Calculated properties

With DD-PBE0 on HSE06 geometries, we obtain for Mg on Al's site next to Mg on Al's site in α-Al2O3 in R-3c (charge +1, spin 3/2, about C1 symmetry, nucleus: O with 2 Al at 1.83 to 1.97 Å and 2 Mg at 1.99 to 2.28 Å, with the most spin, mean of 2 alike) (remark: the ground state is unsure) an isotropic part of the ¹⁷O hyperfine tensor of -16.3 MHz, an electron–nuclear dipolar coupling constant T for ¹⁷O (A∥ = A_iso + 2T) of -39.0 MHz, a ¹⁷O C_Q of -13.6 MHz and a net unpaired spin inside the atomic Voronoi polyhedron of 0.755 electrons.

With HSE06 (partly with r²SCAN force constants) + T-matrix and Boltzmann transport, we obtain for Ca on Ga's site in ZnInGaO4 in R3m (ordered model, charge -1, no free-carrier scattering, 1e20 defects/cm³) (remark: the same calculation in r2SCAN missed its lab check on dopants that give free carriers; the real, disordered material conducts heat much less well) a ⟨τ_ph-def⁻¹⟩ at 1.5 THz (mass difference only) of 0.087 ns⁻¹ and a ⟨τ_ph-def⁻¹⟩ at 4 THz (mass difference only) of 1.6 ns⁻¹.

With RPBE + harmonic transition-state theory on rescaled rev-vdW-DF2 geometries and vibrations, we obtain for B diffusion in θ-CuAl2 toward the Al-terminated (001) surface (1.4 × 10¹⁴ B atoms/cm², migration from the most favorable site 2.15–5 Å deep to the most favorable one no deeper than 2.15 Å) (remark: not checked against measurements) a log10 k (k in s⁻¹) at 200 °C of 7.1, a log10 k (k in s⁻¹) at 300 °C of 8.1 and a log10 k (k in s⁻¹) at 400 °C of 8.9.

Calculations on an O atom (bonded to 1 In and 3 Zn at 1.90 to 2.22 Å) in amorphous In-Zn mixed oxide with a molar In-to-Zn ratio of 1:2 (no defects, quench #5) with r2SCAN meta-GGA (remark: such values missed their lab check; a learned potential made the glass) yield a nuclear quadrupole coupling constant C_Q of ¹⁷O of 1.70 MHz and a quadrupole asymmetry parameter η of 0.59.

Calculations on the reaction SiH2I2* → SiH2I* + I* on Si-terminated IrSi(011) (axes b < a < c) precovered with 2.5 CH2CHCH2 per nm² (1.57 nm² cell) with RPBE//rev-vdW-DF2 (remark: any barrier to entering the layer is left out; the saddle is mainly another motion than the bond's breaking) yield an E_TS relative to the gas-phase reactant of 2.03 eV.

With PBEsol + defect scattering theory, we obtain for a V_Al-N_i pair in Cu2Al3 intermetallic in P-3m1 (V_Al on the 1a site) (remark: not checked against measurements; only metastable, as the same atoms are lower as a pair) an average residual resistivity per at.% over crystal directions, dilute limit of 31.7 μΩ cm per at.%.

Calculations on Bi_5 cluster supported on a MoSe2 monolayer (best structure from the search, no reaction with the substrate) with GGA-PBEsol (remark: the same calculation in r2SCAN+rVV10 missed its lab check) yield an E_b/n relative to isolated adatoms (positive = attractive) of 2.02 eV, an energy cost of splitting off one atom as an isolated adatom of 1.54 eV, an average binding energy per atom of the supported cluster, free-atom reference (positive = bound) of 2.37 eV and a reaction energy for dissociation into adsorbed fragments of 3 and 2 atoms of 2.44 eV.

With B3LYP-D4/C-PCM, we obtain for the earliest transition state on the aqueous hydrolysis path by water for the Si-N bond of the silicon nitride cluster SiF3-N(SiH3)2 (6 further explicit waters, in pure water, associative path; at this point: Si-O forms) (remark: the vibrations don't confirm a saddle) an interatomic distance r(Si-N) for the bond to the departing group of 1.686 angstrom, an abs(ν_imag) of 14 1/cm, an interatomic distance r(Si-O) for the developing bond of 2.550 angstrom and an angle between the forming bond and the leaving-group bond of 84 °.

Calculations on Pd on C's site in C in Fd-3m (charge 0, spin 1, about C3v symmetry, nucleus: C with 3 C at 1.50 to 1.51 Å and 1 Pd at 1.85 Å, 1.85 Å from the atom with the most spin) with HSE06 hybrid DFT yield a smallest-magnitude principal value of the ¹³C hyperfine tensor of -4.42 MHz, an intermediate-magnitude principal value of the ¹³C hyperfine tensor of -4.42 MHz, a largest-magnitude principal value of the ¹³C hyperfine tensor of -10.4 MHz and a part of the ¹³C hyperfine constant a_iso due to core-electron spin polarization of 2.47 MHz.

With harmonic transition-state theory on r²SCAN+rVV10//rev-vdW-DF2, we obtain for the dissociation of adsorbed CF2 into adsorbed CF and F on Rh(100) (remark: the same calculation in rev-vdW-DF2 missed its lab check on barriers) a log10 of the forward rate constant in s⁻¹ at 200 °C of 10.1, a log10 of the forward rate constant in s⁻¹ at 300 °C of 10.5, a log10 of the forward rate constant in s⁻¹ at 400 °C of 10.9 and a log10 of the reverse reaction rate per site in s⁻¹ at unit coverages and 300 °C of 1.0.

Calculations on the point defect W_Ga in gallium aluminum antimonide GaAlSb2 in P-4m2 (ordered alloy) with r²SCAN+rVV10 with HSE06 band edges (remark: spin-orbit coupling matters here, and is left out; less sure for a partly filled d or f shell) yield a (0/+1) defect level above the top of the valence band of 0.68 eV and a (0/+1) defect level below the bottom of the conduction band of 0.41 eV.

Calculations on interstitial B in the subsurface of Si-terminated PtSi(011) (a, b, c labelled so that b < a < c, 1.3 B atoms per square nanometre, most stable site no deeper than 2.37 Å) with rev-vdW-DF2 (remark: this method missed its lab check on pure metals; a host atom moved far off its site) yield an E_abs(B) vs. BH3(g) − 3/2 H2(g) (exothermic if < 0) of 0.87 eV.

With HSE06 on r²SCAN geometries, we obtain for a Zn atom (neighbours O at 1.87, 1.94 and 1.96 Å; nearest metal Zn at 2.85 Å; 2.32 Å from the defect) at interstitial H (charge +1; as a hydroxyl; nearest metals Zn at 2.3 Å, Zn at 2.3 Å, Ga at 2.4 Å, Zn at 2.5 Å and Ga at 3.0 Å) in amorphous Ga-Zn mixed oxide with a molar Ga-to-Zn ratio of 1:1 (remark: such values missed their lab check; a learned potential made the glass) a ⁶⁷Zn C_Q of 50.5 MHz and a quadrupole asymmetry parameter η of 0.60.

With rev-vdW-DF2, we obtain for the band of the rock of CH3 bonded to C (mixed with the twist of CH2 bonded to C and Zn; the highest in wavenumber of 4 such; one mode per cell) at the reacting site after the step ZnEt2 → ZnEt* + Et* on adsorbate-free Ru(0001) (1.0 nm² supercell) (remark: not checked against measurements; the product may have lower forms) a per-cell infrared absorption intensity for light polarized normal to the surface of 0.0 km/mol.

Calculations on gaseous Si(OH)(OtBu)3 (name: tris(tert-butoxy)(hydroxy)silane) with G0W0@ωB97X-D3(BJ)//ωB97X-D3(BJ) yield an IE of occupied level 7, numbered from the top with degenerate levels merged of 12.5 eV, an IE of occupied level 8, numbered from the top with degenerate levels merged of 12.7 eV, an IE of occupied level 9, numbered from the top with degenerate levels merged of 13.0 eV, an IE of occupied level 10, numbered from the top with degenerate levels merged of 13.2 eV, an IE of occupied level 11, numbered from the top with degenerate levels merged of 13.5 eV and an IE of occupied level 12, numbered from the top with degenerate levels merged of 13.9 eV.

With HSE06 at r²SCAN's lattice, we obtain for a P_In-Cd_In pair in indium phosphide InP (defect charge -1, C1 point symmetry) a ⟨d(P–P)⟩ over 3 P neighbors of the defect P (64-site cell, single k-point) of 2.253 angstrom.

With rev-vdW-DF2 with HSE06 band edges, we obtain for the point defect N_As in gallium aluminum arsenide Ga7AlAs8 in F-43m (ordered alloy, 16e Wyckoff site, Al1Ga3 coordination, average bond length 2.45 Å, chemical potentials of the pure elements) (remark: not checked against measurements) a formation energy with the Fermi level at midgap of 0.52 eV and an equilibrium charge state for a mid-gap Fermi level of 0.00 e.

With r²SCAN ΔSCF, we obtain for Ga on Si's site next to P on C's site in 4H-SiC in P63mc (4H polytype, charge 0, on the C site with 4 Si at 1.89 Å and the Si site with 4 C at 1.89 to 1.90 Å, atom: P with 3 Si at 2.12 to 2.13 Å and 1 Ga at 2.20 Å, part of the defect) (remark: such values missed their lab check, which had only other elements) a P 2p core-level shift with respect to P_Si in the +1 charge state of -3.85 eV, a P 2p BE shift due to initial-state effects, relative to the P-on-Si defect at q = +1 of -3.74 eV and a core-hole screening contribution to the P 2p binding-energy shift with respect to substitutional P_Si with charge +1 of -0.11 eV.

Calculations on the model's 2 O atoms bonded to two Al and one Zn in the amorphous Al2O3 in a stack of amorphous Al2O3 on amorphous InGa3Zn2O8 with PBEsol on HSE06 geometries (remark: atoms' shifts narrowly missed their lab check; one small model of the interface) yield a site-averaged O 1s XPS binding energy shift from the mean peak position inside the amorphous Al2O3 (initial-state approximation) of 0.10 eV, a minimum O 1s binding energy shift without final-state screening, measured from the average line inside the amorphous Al2O3 of -0.02 eV and a highest initial-state contribution to the oxygen 1s binding-energy shift relative to the mean line inside the a-Al2O3 of 0.22 eV.

Calculations on the gas-phase ligand exchange Hf(CH3)I3 + Al(CH3)3 → Hf(CH3)2I2 + Al(CH3)2I with ωB97X-D3(BJ) yield a distance between the newly bonded Hf and C atoms in the first product of 2.18 angstrom, a Mayer bond order of the new Hf-C bond in the first product of 1.09, a Hirshfeld stockholder charge on the first product's hafnium atom of 0.60 e, a distance between the newly bonded Al and I atoms in the second product of 2.47 angstrom, a Mayer bond order of the new Al-I bond in the second product of 1.13 and a Hirshfeld partial charge q(Al) in the second product of 0.53 e.

With r²SCAN-D4//ωB97X-D3(BJ), we obtain for the gas-phase ligand exchange Pt(CH2CHCH2)2 + SiCl(CH3)3 → Pt(CH2CHCH2)Cl + Si(CH2CHCH2)(CH3)3 (remark: not checked against measurements; part of the path wasn't followed, so the barrier may be higher) a H(TS) − ΣH(isolated starting reactants) at 298 K for step 2 of 2 on the singlet path of 118.2 kJ mol⁻¹.

With ωB97X-D3(BJ), we obtain for the encounter complex in the gas-phase protolytic reaction of Ru(NH2)2Cl2 with NH3 yielding Ru(NH2)3Cl and HCl (2S+1 = 1) a d(Ru–Cl) for the bond broken by the reaction of 2.35 angstrom, a Mayer bond order of the reaction's scissile Ru–Cl bond of 0.81, a d(H–N) for the bond broken by the reaction of 1.02 angstrom, a Mayer bond order of the reaction's scissile H–N bond of 0.95, a Ru-N internuclear distance for the bond formed in going from reactants to products of 2.08 angstrom and a MBO(Ru–N) for the bond formed during the reaction of 0.55.

Calculations on an N atom (in C8H24N4Ta; bonded to 2 C and Ta, and to Mo of the surface; N-C 1.45 to 1.47 Å, N-Ta 2.35 Å, N-surface Mo 2.19 Å) of reacted Ta(NMe2)5 (split into C8H24N4Ta (on Mo) and C2H6N (on Mo)) on adsorbate-free Mo(110) (θ = 0.89 nm⁻²) with PBEsol ΔSCF on r²SCAN+rVV10 geometries (remark: not checked against measurements; other products may be lower) yield a core-level N 1s binding-energy shift (relative to N bonded to 2 C and Ta in gaseous Ta(NMe2)5, a mean over 5 such atoms, after adding the adsorbate-free surface's work function) of 0.47 eV.

Calculations on an In atom (bonded to 6 O; 3.75 Å from the defect) at an O vacancy holding one H (charge +1; as H on metal; the missing O was bonded to 2 Ga and 1 Zn; nearest metals Ga at 1.8 Å, Zn at 1.9 Å, Ga at 2.8 Å, Ga at 3.2 Å and In at 3.5 Å) in non-crystalline In–Ga–Zn oxide with [In]:[Ga]:[Zn] = 10:1:1 with r2SCAN meta-GGA (remark: such values missed their lab check, which had only other elements; a learned potential made the glass; the sign means little, as η is near 1) yield a ¹¹⁵In NQCC (C_Q) of -99 MHz and a quadrupole asymmetry parameter η of 0.96.